Simulation summary

formula	symmetry	system	method	ionization energy [eV]
(100)-oriented NaBC6H3F5 surface	#4	HF-terminated, with F beneath, from the bulk band edges	HSE06	6.71
(101)-oriented KCuAlF6 surface	#62	F-terminated, with Cu and K beneath, from the bulk band edges	r²SCAN	6.35
(100)-oriented SO3 surface	#14	terminated by half a layer of O, with half a layer of S, half a layer of O, half a layer of S, half a layer of O and 2 O beneath, from the bulk band edges	HSE06	10.60
(110)-oriented CdSnAsP surface	#24	CdSnAs2-terminated, with CdSnP2 beneath, from the bulk band edges	HSE06	5.31